Computed values

At the r²SCAN+rVV10 level, the reaction N-H* + InMe3 → N-InMe2* + CH4 (first ligand exchange) on α-cristobalite SiO2(101) surface with 4.9 NH2/nm² (computational cell spanning 1.63 nm^2) (remark: the surface is metastable, as it has a lower form; charges from the smooth valence density) shows a net Bader charge of the reacting H at the TS of 0.39 e, a net Bader charge of the reacting In at the TS of 1.33 e and a net Bader charge of the reacting C at the TS of -0.41 e. According to r²SCAN+rVV10, the reaction [C4H10O3P]H* + HfCl4 → [C4H10O3P]HfCl3* + HCl at a full inhibitor layer of butylphosphonic acid (bound by BuPO3H2 + OH* → PC4H10O3* + H2O; 3.3 per nm²) on amorphous HfO2 film surface with an areal OH density of 6.7/nm² (1.19 nm² periodic slab model) (remark: an unconfirmed saddle; one patch of a glass that a learned potential made) has a Bader charge on the reacting H atom in the transition state of 0.49 e, a Bader charge on the reacting O atom in the transition state of -1.49 e, a Bader charge on the reacting Hf atom in the transition state of 2.59 e and a Bader charge on the reacting Cl atom in the transition state of -0.53 e. At the r²SCAN+rVV10 level, the reaction N-H* + MoO2Cl2 → N-MoO2Cl* + HCl at a full inhibitor layer of butyltrihydroxysilane (bound by Si(nBu)(OH)3 + NH2* → SiC4H11O3* + NH3; 3.4 per nm²), less one molecule per cell, on amorphous Si3N4 with 4.3 NH2 and 4.3 NH per nm² (1.16 nm² cell) (remark: an unconfirmed saddle; one patch of a glass that a learned potential made; the reference layer relaxed to a lower form; the slab has a lower form) shows a Bader charge on the reacting H atom in the transition state of 0.51 e, a Bader charge on the reacting Mo atom in the transition state of 2.56 e and a Bader charge on the reacting Cl atom in the transition state of -0.68 e.